When the (Mg(Si) + H(i)) complex in α-quartz SiO2 (total magnetization (μB): 0 for q = +1, 1 for q = 0, metastable minimum for q = +1) is calculated with r²SCAN (remark: it has rearranged away from the named sites; one vibration describes it poorly; from an extrapolated curve; such values missed their lab check), the dimensionless Huang–Rhys coupling constant S for the defect relaxing in charge state +1 from its charge 0 geometry is 43.